Relaxed structures from a DFT study of interstitial O near the interface of amorphous HfO2 on amorphous InGaZn4O7

They can include metastable forms and reference structures, such as a clean host or a free molecule. Learned potentials proposed many of the starting structures, and made any amorphous part.

A periodic cell (Ga22Hf80In22O315Zn88, charge +2, net moment 2 μB), relaxed in HSE06:
527
Lattice="11 11 0 -11 11 0 0 0 26.5684" pbc="T T T"
O -1.857 2.562 0.224
O -6.6 8.641 0.164
O 4.349 8.604 0.195
O -0.04 7.066 0.523
O -0.047 18.124 0.552
O 2.924 6.454 0.67
O 2.967 17.5 0.661
In 1.486 2.443 0.849
O -4.171 8.908 0.847
O -1.265 9.453 0.848
O 6.739 8.915 0.927
In 1.412 13.513 0.894
O -1.293 20.49 0.87
Zn -3.607 7.036 1.062
Zn 0.168 10.761 1.053
Zn -3.641 18.063 1.129
Zn 0.185 21.744 1.097
O -4.805 5.503 1.282
O -4.83 16.526 1.321
O 1.242 4.41 1.441
Zn -5.058 12.766 1.442
Zn 5.914 12.751 1.37
Zn 2.83 8.33 1.524
Zn -8.124 8.363 1.477
O 1.865 9.946 1.491
O -9.11 9.965 1.513
O -5.801 10.946 1.503
O 5.151 10.958 1.513
O 1.305 15.484 1.488
In 7.957 10.441 1.582
In -2.995 10.462 1.557
Zn 4.425 5.996 1.987
O -0.149 12.546 2.03
Zn 4.447 16.996 1.955
O -0.131 1.521 2.076
Zn -0.809 7.864 2.175
Zn -7.636 11.048 2.185
Zn 3.311 11.053 2.18
Zn -0.818 18.889 2.203
O -3.171 12.38 2.295
O 7.819 12.364 2.294
Zn -5.418 9.085 2.444
O 5.34 14.216 2.445
Zn 5.517 9.102 2.543
O -8.351 12.844 2.472
O 2.607 12.847 2.486
O -5.601 14.212 2.569
O -2.126 4.038 2.732
Zn -4.109 4.31 2.696
O -2.106 15.087 2.698
Zn -4.084 15.347 2.714
O -2.55 7.182 2.751
Ga -1.705 13.327 2.79
O -2.556 18.216 2.787
Ga -1.705 2.283 2.855
O -6.732 7.778 2.872
O 4.214 7.763 2.902
Zn 1.469 5.119 3.189
Zn 1.498 16.162 3.241
O -3.935 9.9 3.538
O 3.446 5.379 3.607
O 0.122 6.468 3.647
O 7.041 9.909 3.577
O 3.489 16.398 3.609
Zn 1.015 1.804 3.732
Zn 0.987 12.832 3.747
In -7.246 14.186 3.742
In 3.751 14.193 3.712
O 0.126 17.482 3.667
O -0.739 9.134 3.906
O -0.719 20.141 3.922
O 3.991 10.55 4.016
O -7.001 10.564 4.027
In -1.966 5.655 4.123
In -1.951 16.677 4.135
O 1.732 3.498 4.43
Zn -2.771 8.626 4.405
Zn -5.194 11.173 4.389
Zn 5.789 11.206 4.391
O 1.748 14.516 4.443
Zn 8.233 8.665 4.465
O -1.025 12.851 4.514
O -1.034 1.83 4.562
O -3.943 4.86 4.6
Ga 3.598 6.992 4.642
O 2.182 8.325 4.584
O -3.904 15.86 4.627
Ga 3.654 18.032 4.594
O 2.212 19.325 4.583
Zn -0.846 10.905 4.735
Ga 0.399 7.914 4.769
Zn 10.176 10.896 4.766
Ga 0.424 18.921 4.784
O -5.96 13.054 5.03
O 5.048 13.073 5.001
O -9.71 11.276 5.11
O 1.279 11.277 5.103
Ga -8.247 10.004 5.183
Ga 2.737 10 5.175
Zn -4.618 14.345 5.506
Zn 6.389 14.353 5.529
O -2.709 7.153 5.652
O -5.933 7.375 5.709
O 5.052 7.366 5.707
O -2.71 18.165 5.676
Zn 1.059 4.663 5.905
O -0.948 4.936 5.859
Zn 1.06 15.664 5.927
O -0.944 15.94 5.866
Zn -1.415 3.042 6.139
Zn -4.47 6.126 6.088
O -2.088 10.392 6.119
O 8.893 10.366 6.117
Zn -1.418 14.043 6.114
Zn -4.47 17.129 6.09
O 2.406 6.073 6.247
O 2.386 17.069 6.279
O -4.968 10.834 6.376
O 6.015 10.845 6.378
O 0.09 7.904 6.573
O 0.094 18.915 6.581
Ga 1.2 1.334 6.66
Ga 1.198 12.329 6.656
O -3.215 13.406 6.741
O 7.781 13.402 6.747
Zn -5.625 8.97 6.762
Zn 5.364 8.968 6.752
Zn -6.31 12.293 6.765
Zn 4.685 12.317 6.752
O 0.49 2.984 6.934
O -7.688 9.483 6.894
O 3.298 9.475 6.886
Ga -3.296 11.495 6.947
Ga 7.695 11.487 6.945
O 0.481 13.975 6.933
O -5.632 15.498 6.893
O 5.366 15.496 6.903
In -1.531 6.551 7.323
In -1.529 17.55 7.33
Zn -0.795 9.547 7.373
O -8.131 12.109 7.402
O 2.871 12.108 7.389
Zn -0.797 20.546 7.383
Zn 3.72 5.29 7.498
Zn 3.713 16.29 7.499
Zn 2.001 7.656 7.55
Zn 1.996 18.642 7.564
O 0.1 0.297 7.711
O 0.121 11.284 7.718
O -3.365 5.521 7.989
O -3.361 16.518 7.995
O -4.645 8.337 8.368
O 6.349 8.338 8.362
In -4.414 14.656 8.43
In 6.578 14.662 8.448
Ga -8.324 10.447 8.477
Ga 2.673 10.45 8.471
O -5.749 13.015 8.499
O 5.245 13.019 8.498
Zn 0.654 3.883 8.732
O -0.32 5.562 8.738
O -1.599 8.376 8.749
Zn 0.652 14.883 8.731
O -0.315 16.566 8.743
O 1.463 9.085 8.837
O -3.292 11.256 8.755
O 7.704 11.251 8.753
O -1.601 19.376 8.759
O 1.457 20.089 8.835
O 2.621 4.144 8.894
O 3.49 6.891 8.852
O 2.619 15.144 8.909
O 3.497 17.892 8.861
Zn -7.668 13.349 9.207
Zn 3.332 13.351 9.213
Ga 0.253 0.916 9.448
Ga 0.258 11.915 9.449
Zn -6.358 8.35 9.473
Zn 4.639 8.349 9.463
In -4.248 6.462 9.613
O -6.8 10.245 9.606
O 4.199 10.244 9.598
Zn -5.248 11.529 9.614
Zn 5.751 11.523 9.602
In -4.252 17.456 9.612
O -0.295 2.587 9.824
In -3.283 9.342 9.801
In 7.71 9.338 9.803
O -8.946 11.769 9.825
O 2.061 11.773 9.823
O -0.3 13.585 9.818
O -5.648 15.902 10.026
O 5.361 15.904 10.037
In -0.058 8.933 10.29
In -0.062 19.938 10.296
In 3.304 5.507 10.448
O -0.869 10.865 10.389
O 10.125 10.868 10.391
Zn -2.741 12.361 10.433
Zn 8.255 12.353 10.439
O -3.63 14.13 10.406
O 7.368 14.123 10.413
Ga -0.721 5.921 10.468
In 3.311 16.512 10.459
Ga -0.724 16.926 10.47
O -2.568 6.118 10.884
O -4.928 7.99 10.862
O 6.062 7.982 10.857
O -2.571 17.124 10.887
O -6.925 13.091 11.041
O 4.074 13.094 11.05
O 0.523 7.125 11.075
O -4.085 10.981 11.092
O 6.906 10.98 11.09
O 0.515 18.131 11.084
Zn -5.429 14.354 11.358
Zn 5.57 14.352 11.373
O -2.063 8.863 11.488
In -7.667 10.991 11.532
In 3.336 10.987 11.531
O -2.072 19.868 11.494
Zn -2.573 4.271 11.644
Zn -2.579 15.277 11.645
O -0.577 4.56 11.724
O -0.579 15.564 11.723
Zn -0.229 2.631 11.779
Zn -0.234 13.635 11.772
O -9.4 9.824 11.943
O 1.605 9.817 11.936
O 2.3 4.603 12.07
O 3.707 6.908 12.075
O 2.303 15.618 12.084
O 3.706 17.931 12.06
Zn 2.053 7.965 12.173
Zn -1.581 10.622 12.233
Zn 9.418 10.621 12.24
Zn 2.053 18.972 12.173
O -1.917 12.608 12.29
O 9.082 12.605 12.296
Zn -8.243 13.682 12.411
Zn 2.745 13.684 12.4
Zn -2.704 7.389 12.548
Ga -5.835 7.96 12.558
Ga 5.166 7.951 12.558
O -6.291 9.747 12.591
O 4.708 9.735 12.582
Zn -2.71 18.392 12.555
Zn -4.63 10.791 12.937
Zn 6.363 10.788 12.938
O 1.025 1.854 12.994
O 1.021 12.848 12.977
Zn 0.544 5.467 13.084
Zn 0.554 16.47 13.076
O -5.853 15.019 13.16
O 5.142 15.021 13.174
O -4.47 7.045 13.428
O 6.524 7.038 13.434
O 3.723 11.94 13.462
O -7.275 11.959 13.454
O -2.821 4.111 13.572
Zn 3.496 5.144 13.582
O -2.823 15.117 13.573
Zn 3.48 16.116 13.631
Zn -9.958 10.883 13.698
Zn 1.044 10.876 13.688
O 1.379 7.141 13.784
O -4.452 12.623 13.776
O 6.535 12.622 13.782
O 1.383 18.147 13.788
O -1.459 6.669 13.894
O -0.806 9.991 13.879
Ga -2.728 13.287 13.854
Ga 8.262 13.28 13.858
O -1.461 17.685 13.901
O -0.804 20.994 13.886
Zn -4.513 5.098 13.976
Zn -4.518 16.09 13.998
Zn -0.268 8.139 14.333
O -3.845 9.605 14.291
O 7.154 9.603 14.293
Zn -0.261 19.145 14.337
O 2.965 3.221 14.432
O 2.95 14.209 14.407
Zn -6.935 10.277 14.608
Zn 4.062 10.268 14.61
O -0.072 15.294 14.649
O -0.072 4.288 14.661
O -6.502 8.227 14.745
O 4.497 8.232 14.75
Hf -6.183 13.248 14.666
Hf 4.801 13.239 14.677
O 2.166 9.739 14.904
O -8.829 9.755 14.913
Hf 1.14 2.713 14.992
Hf 1.126 13.707 14.979
O 9.282 12.538 15.191
O -1.701 12.554 15.187
Hf -1.728 5.275 15.364
O 3.121 5.782 15.396
Hf 2.558 7.733 15.431
Hf 8.727 10.348 15.373
Hf -2.269 10.35 15.367
Hf -1.72 16.285 15.363
O 3.089 16.777 15.439
Hf 2.562 18.738 15.431
Hf -4.507 7.862 15.523
Hf 6.484 7.865 15.533
O -3.742 5.91 15.617
O -10.038 11.889 15.622
O 0.967 11.878 15.6
O -3.736 16.922 15.629
O -6.233 11.713 16.02
O 4.76 11.706 16.031
O -5.855 14.796 16.014
O 5.093 14.783 16.034
O -2.536 8.366 16.106
O -2.548 19.376 16.133
O 0.623 7.959 16.168
O 0.628 18.983 16.177
O -2.81 3.78 16.254
O -2.8 14.796 16.256
O -3.472 11.489 16.543
O -0.767 10.025 16.62
O 7.52 11.474 16.555
O -0.77 21.033 16.632
O 1.825 3.34 16.831
O 1.814 14.329 16.811
Hf -9.711 10.302 16.875
Hf 1.292 10.303 16.866
Hf 3.405 4.636 17.047
O -5.632 6.58 17.016
O 5.366 6.578 17.03
O -5.132 9.116 17.012
O 5.849 9.111 17.021
Hf 3.373 15.638 17.106
O -1.2 6.048 17.164
O -8.119 8.785 17.208
O 2.872 8.789 17.206
Hf -2.275 13.088 17.221
Hf 8.719 13.073 17.229
O -1.186 17.058 17.156
Hf -4.428 4.721 17.363
Hf -4.408 15.742 17.377
Hf -0.933 8.071 17.453
Hf -0.937 19.077 17.461
Hf -5.156 11.081 17.655
Hf 5.836 11.069 17.662
O -0.769 3.511 18.076
O -9.077 11.719 18.099
O 1.93 11.719 18.083
O -0.757 14.529 18.076
O 2.947 6.202 18.242
Hf -6.539 7.943 18.181
Hf 4.431 7.935 18.201
O -0.863 1.053 18.327
O -0.853 12.058 18.297
O -3.753 13.889 18.341
O 7.248 13.875 18.348
O 2.966 17.226 18.31
Hf 0.908 2.33 18.528
Hf 0.902 13.324 18.516
O -6.134 15.255 18.472
O 4.864 15.255 18.49
O -3.363 5.81 18.747
O 0.28 9.437 18.66
O 0.273 20.439 18.681
O -3.322 16.846 18.778
O -2.284 8.698 18.903
O -6.276 9.897 18.963
O 4.725 9.886 18.978
O -3.503 11.306 18.999
O 7.503 11.297 19.012
O -2.259 19.688 18.951
Hf -1.511 5.08 19.172
O -5.912 12.506 19.212
O 5.094 12.493 19.234
O 2.312 14.801 19.219
Hf -1.449 16.101 19.198
O 2.302 3.781 19.271
O 0.358 6.926 19.385
O 0.329 17.902 19.384
Hf -1.631 10.62 19.558
Hf 9.364 10.625 19.578
O 5.649 7.423 19.81
O -5.377 7.455 19.834
Hf 1.888 5.699 20.031
Hf -6.816 14.239 20.074
Hf 4.164 14.236 20.083
Hf 1.869 16.696 20.069
Hf -3.354 7.718 20.278
Hf 1.068 8.758 20.347
Hf -3.801 12.989 20.296
Hf 7.18 12.97 20.314
Hf -3.34 18.642 20.267
O -2.401 3.65 20.439
O -2.365 14.652 20.405
Hf 1.035 19.759 20.379
O 2.841 7.631 20.461
O 2.397 10.313 20.549
Hf -6.661 10.986 20.543
O 0.63 13.013 20.536
O 0.604 1.999 20.551
O -8.623 10.299 20.556
Hf 4.353 10.975 20.56
O 2.765 18.6 20.594
O -0.071 4.675 20.697
O -0.045 15.677 20.735
O -1.985 6.443 20.843
O -2.02 12.13 20.839
O 8.965 12.122 20.886
O -1.973 17.411 20.916
O 3.642 5.114 21.092
O -0.115 10.349 21.064
O -5.104 14.413 21.11
O 5.89 14.434 21.096
O -0.143 21.362 21.117
O -7.701 12.658 21.164
O 3.323 12.665 21.203
O 3.573 16.012 21.165
O -2.638 9.524 21.291
O 8.318 9.512 21.342
O -4.847 11.519 21.415
O 6.174 11.477 21.418
Hf -1.006 2.73 21.573
Hf 4.678 7.402 21.606
Hf -1.003 13.732 21.579
Hf -6.335 7.458 21.655
Hf -9.432 11.681 21.822
Hf 1.568 11.689 21.811
O 4.727 9.433 21.892
O -6.311 9.485 21.916
O 6.7 7.892 22.15
O -4.301 8.016 22.146
O -0.088 8.023 22.085
O -0.072 19.031 22.111
O 1.446 6.052 22.217
Hf -0.699 5.912 22.313
O 1.412 16.997 22.314
Hf -0.736 16.888 22.434
O -5.315 5.929 22.642
O 5.558 5.825 22.687
Hf 6.611 9.971 22.678
Hf -4.418 10.075 22.724
O -3.121 13.525 22.684
O 7.766 13.492 22.716
Hf -1.148 9.879 22.836
Hf 9.8 9.878 22.883
O -0.143 12.189 22.947
Hf -4.375 15.082 22.942
Hf 6.582 15.142 22.885
O -0.118 1.325 23.039
O 2.002 3.529 22.969
O 1.694 9.728 23.002
O -9.321 9.787 23.029
Hf 3.32 4.953 23.117
O 1.856 14.383 23.145
O -0.658 3.963 23.19
O -0.687 14.958 23.206
Hf 3.064 15.828 23.151
O -2.729 5.569 23.273
O 3.526 7.237 23.325
O 3.528 18.268 23.35
O -2.781 16.533 23.353
Hf 1.487 7.731 23.479
Hf 1.502 18.763 23.497
O -2.722 10.924 23.551
O 8.229 10.977 23.62
O -6.275 14.505 23.664
O 4.711 14.539 23.662
O 2.32 12.031 23.782
O -8.641 12.112 23.765
O -2.258 19.35 23.844
O -2.248 8.355 23.863
Hf -3.923 7.105 24.072
O 5.645 11.578 24.097
Hf -3.926 18.069 24.136
O -5.252 11.591 24.223
Hf 0.865 2.717 24.294
O -0.074 6.695 24.447
O -5.01 8.872 24.493
O 5.99 8.872 24.495
Hf 0.579 13.473 24.496
O -0.065 17.741 24.482
Hf 7.301 12.51 24.6
O -0.172 9.595 24.693
Hf -3.226 12.524 24.677
O -0.212 20.652 24.716
Zn -1.82 4.574 24.818
Hf -6.876 12.911 24.843
Hf 3.975 12.939 24.8
O -3.584 3.651 24.941
O 2.46 5.689 24.86
Zn -1.809 15.131 24.918
O 2.47 16.719 24.898
Hf 1.847 10.435 24.992
Hf -9.167 10.502 24.992
O -3.747 14.627 24.964
O -1.431 13.099 25.108
O -5.409 6.132 25.244
O 5.551 6.121 25.273
O 2.174 8.425 25.274
O 2.171 19.478 25.283
Hf -7.089 7.212 25.479
Hf 3.868 7.179 25.508
Hf -1.161 8.074 25.635
O 2.485 2.945 25.651
O -0.05 4.063 25.657
O 3.679 11.046 25.711
O -7.329 11.051 25.721
O 2.486 13.878 25.733
Hf -1.167 19.102 25.661
O -2.74 6.793 25.843
O 0.042 15.09 25.757
O -1.635 1.808 25.893
O -2.81 17.959 25.909
O 0.821 11.875 26.042
O 0.79 0.92 26.05
Hf 5.507 10.123 26.103
Hf -5.435 10.188 26.061
O 5.457 13.454 26.112
Zn 6.038 15.405 26.199
O -3.686 11.349 26.3
O 7.24 11.299 26.264
O -5.776 13.561 26.346
Zn -5.053 15.398 26.262
Hf 1.1 5.592 26.4
Hf 1.114 16.653 26.435
